Compound; Symmetry; Case; experimental value; Theory; Formation energy [eV/atom]
Be3Al2N4; P6_3/mmc; -; -; DFT-HSE06; -1.18
CaNd3Ru4O12; Pm; -; -; DFT-r2SCAN; -2.29
KCa2Y2ZrSb2Te2Cl; P4/nmm; -; -; DFT (LDA); -1.45
WFeAs4; P2_1/c; -; -; DFT (LDA); -0.05
LaBiTiO6; P312; -; -; r2SCAN+rVV10; -2.58
MgAu2O4; C2/c; -; -; DFT-r2SCAN; -0.97
InGeO2N; C2/m; -; -; DFT-HSE06; -1.04
Ag2WO4; Pnnm; -; Ag2WO4 (phase not stated): formation enthalpy -965.71 kJ/mol; DFT-r2SCAN; -1.41
Ca2Pd2Ge; Cmce; -; -; r2SCAN+rVV10; -0.79
zinc-blende BN; -; -; formation enthalpy -266.8 kJ/mol (cubic (c-BN), 298 K, fluorine combustion calorimetry); DFT-r2SCAN; -1.32
HgCdTeSe; I2_12_12_1; -; -; r2SCAN+rVV10; -0.40
Na3Mg2Nb9Ru2; P4/mmm; -; -; DFT-r2SCAN; -0.06
tetragonal scheelite BiVO4; I4_1/a; -; -; r2SCAN+rVV10; -2.17
Ga8B7N7Cl24; P1; -; -; DFT-r2SCAN; -1.32
Li5V12O30; Amm2; -; -; DFT-r2SCAN; -2.54
BaInI3; P2_1/c; -; -; DFT-r2SCAN; -1.44
Pt2In3; P-3m1; -; -; DFT-r2SCAN; -0.57
Mg2Pt13Ag5; C2/m; -; -; DFT-r2SCAN; -0.25
Ti5IrO12; F222; -; -; r2SCAN+U; -2.83
GeAs2Se4; P4_2/m; -; -; r2SCAN+rVV10; -0.18
RbK3AcBi3S8; R32; no spin; -; r2SCAN+rVV10; -1.25
ZnInO(PO4); C2/c; -; -; r2SCAN+rVV10; -2.11
TaVO5; P2_1/c; -; -; r2SCANh; -2.75
LaAl(CN2)3; R3c; -; -; DFT-r2SCAN; -0.68